OFR2 gives CoV intermetallic in No. 221 (+1% strain along the [110] axis, no transverse cell relaxation) a density of states within about 0.2 eV of the Fermi level of 0.709 states/eV per atom, a mean Fermi velocity of 2.809 10⁵ m/s, a spin polarisation near the Fermi level of 71.62 %, a largest spin moment on one atom of 1.312 μB, an energy relative to the unstrained cell of 0.968 meV/atom and a uniaxial stress, positive in tension of 3.461 GPa. TM gives ZrWS$_{3}$Se in No. 6 a density of states within about 0.2 eV of the Fermi level of 0.553 states/eV per atom. GGA-PBEsol gives NbRhAuZn in I-4m2 a density of states within about 0.2 eV of the Fermi level of 0.867 states/eV per atom and a mean Fermi velocity of 2.542 10⁵ m/s. r²SCAN gives Mn$_{3}$Fe$_{2}$Co$_{2}$ intermetallic in No. 69 (uniaxially strained by +2.4% along [001]) a density of states within about 0.2 eV of the Fermi level of 0.628 states/eV per atom, a spin polarisation near the Fermi level of -52.50 %, a largest spin moment on one atom of 3.698 μB, an energy relative to the unstrained cell of 4.692 meV/atom and a uniaxial stress, positive in tension of 4.891 GPa. HISS predicts that Pd2CuGa in P4/mmm (-1.6% biaxial strain in the (001) plane) has a density of states within about 0.2 eV of the Fermi level of 0.142 states/eV per atom, an energy relative to the unstrained cell of 4.451 meV/atom and a mean in-plane stress, positive in tension of -3.208 GPa. GGA-PBEsol gives the copper palladium antimonide CuPd$_{6}$Sb$_{2}$ in No. 189 (remark: doubtful) a density of states within about 0.2 eV of the Fermi level of 0.505 states/eV per atom. r²SCAN predicts that AuAg8 in I4/mmm (+1% biaxial strain in the (001) plane) has a density of states within about 0.2 eV of the Fermi level of 0.257 states/eV per atom, an energy relative to the unstrained cell of 0.780 meV/atom and a mean in-plane stress, positive in tension of 0.864 GPa. MS2 predicts that CaIn3 in Pm-3m (remark: doubtful) has a density of states within about 0.2 eV of the Fermi level of 0.477 states/eV per atom and a mean Fermi velocity of 8.332 10⁵ m/s. mBEEF predicts that Co$_{2}$RhNi$_{2}$Al$_{5}$ intermetallic in No. 99 (remark: doubtful) has a density of states within about 0.2 eV of the Fermi level of 0.312 states/eV per atom, a spin polarisation near the Fermi level of 15.49 % and a largest spin moment on one atom of 0.832 μB. GGA-PBEsol gives the cobalt silicide Co$_{3}$Si$_{2}$ in No. 166 (with the lattice vectors of Co$_{3}$Ge$_{2}$) a density of states within about 0.2 eV of the Fermi level of 1.057 states/eV per atom, a spin polarisation near the Fermi level of -43.19 % and a largest spin moment on one atom of 0.311 μB. GGA-PBEsol gives the hafnium manganese selenide Hf$_{2}$MnSe$_{4}$ in No. 12 (with the lattice vectors of Hf$_{2}$MnS$_{4}$) a density of states within about 0.2 eV of the Fermi level of 0.507 states/eV per atom, a spin polarisation near the Fermi level of -35.16 % and a largest spin moment on one atom of 2.934 μB. PBEsol+SOC gives RhCo6Pt in P-6m2 a density of states within about 0.2 eV of the Fermi level of 0.832 states/eV per atom, a largest spin moment on one atom of 1.720 μB and a largest orbital moment on one atom, in size of 0.080 μB. HSE gives InGa$_{2}$ intermetallic in No. 139 (ε$_{biax}$ = +1% in the (001) plane) a density of states within about 0.2 eV of the Fermi level of 0.378 states/eV per atom and a mean Fermi velocity of 14.59 10⁵ m/s. TM predicts that InGeBi in No. 8 has a density of states within about 0.2 eV of the Fermi level of 0.453 states/eV per atom. DFT-LDA gives Nb$_{5}$CN$_{4}$ in No. 166 (at p = 20 GPa) a density of states within about 0.2 eV of the Fermi level of 0.405 states/eV per atom. GGA-PBEsol predicts that Ti3PtSi4 in Pm (+0.75% uniaxial strain along [001]) has a density of states within about 0.2 eV of the Fermi level of 0.635 states/eV per atom, an energy relative to the unstrained cell of 0.181 meV/atom and a uniaxial stress, positive in tension of 0.681 GPa. DFT-LDA gives Mo$_{4}$AuGeC$_{2}$ in No. 187 (uniaxially strained by -0.8% along [11$\bar{2}$0]) a density of states within about 0.2 eV of the Fermi level of 0.567 states/eV per atom. GGA-PBEsol predicts that the ruthenium gold phosphide RuAuP in No. 216 has a density of states within about 0.2 eV of the Fermi level of 0.570 states/eV per atom, a mean Fermi velocity of 4.560 10⁵ m/s, a shear modulus (Hill average) of 40.29 GPa, a Young's modulus (Hill average) of 113.4 GPa, an elastic constant C11 of 275.0 GPa and an elastic constant C12 of 168.3 GPa. SCAN+rVV10 predicts that ordered In$_{0.5}$Ga$_{1.5}$NAs in No. 156 has a density of states within about 0.2 eV of the Fermi level of 0.067 states/eV per atom. WC predicts that Ti$_{3}$Pd$_{2}$PtGe$_{2}$Si in No. 38 has a density of states within about 0.2 eV of the Fermi level of 0.545 states/eV per atom. GGA-PBEsol predicts that Sr$_{2}$Zn$_{3}$Al$_{5}$ intermetallic in No. 115 (ε$_{biax}$ = +1.5% in the (110) plane) (remark: doubtful) has a density of states within about 0.2 eV of the Fermi level of 0.361 states/eV per atom. PBEsol+SOC predicts that NbFe$_{4}$Rh intermetallic in No. 216 (parallel magnetic moments) has a density of states within about 0.2 eV of the Fermi level of 1.188 states/eV per atom, a largest spin moment on one atom of 1.590 μB and a largest orbital moment on one atom, in size of 0.045 μB. r2SCAN+SOC predicts that K$_{2}$Cd intermetallic in No. 191 has a density of states within about 0.2 eV of the Fermi level of 0.804 states/eV per atom and a mean Fermi velocity of 5.375 10⁵ m/s. vdW-DF-C09 predicts that TaV$_{2}$ intermetallic in No. 65 (uniaxially strained by +1.6% along [100]) has a density of states within about 0.2 eV of the Fermi level of 1.622 states/eV per atom. BEEF-vdW predicts that the lead tin cadmium selenide PbSnCdSe$_{3}$ in No. 107 (with the lattice vectors of PbSnZnSe$_{3}$) has a density of states within about 0.2 eV of the Fermi level of 0.070 states/eV per atom. WC predicts that ZrCoNiZn intermetallic in No. 22 (ε$_{biax}$ = +3% in the (110) plane) has a density of states within about 0.2 eV of the Fermi level of 0.619 states/eV per atom and a mean Fermi velocity of 3.443 10⁵ m/s. HSE03 predicts that the niobium sulfide NbS$_{2}$ in No. 187 has a density of states within about 0.2 eV of the Fermi level of 0.775 states/eV per atom. GGA-PBEsol predicts that the aluminum selenide Al$_{3}$Se$_{2}$ in No. 166 has a density of states within about 0.2 eV of the Fermi level of 0.328 states/eV per atom, a shear modulus (Hill average) of 29.10 GPa, a Young's modulus (Hill average) of 75.62 GPa, an elastic constant C11 of 90.29 GPa, an elastic constant C12 of 29.13 GPa and an elastic constant C13 of 55.75 GPa. v2-sregTM gives FeCo$_{3}$Pd$_{3}$ intermetallic in No. 44 (at p = 4 GPa) a density of states within about 0.2 eV of the Fermi level of 0.671 states/eV per atom, a spin polarisation near the Fermi level of -63.21 % and a largest spin moment on one atom of 2.877 μB. DFT-LDA predicts that the titanium molybdenum rhenium sulfide TiMoReS$_{6}$ in No. 156 (at p = 4 GPa) has a density of states within about 0.2 eV of the Fermi level of 0.548 states/eV per atom and a largest spin moment on one atom of 0.000 μB. r²SCAN gives Cu2HgPbS3Se in Cm a density of states within about 0.2 eV of the Fermi level of 0.240 states/eV per atom. GGA-PBEsol predicts that the yttrium cobalt boride YCo$_{2}$B$_{2}$ in No. 70 (with the lattice vectors of YIr$_{2}$B$_{2}$) has a density of states within about 0.2 eV of the Fermi level of 0.549 states/eV per atom.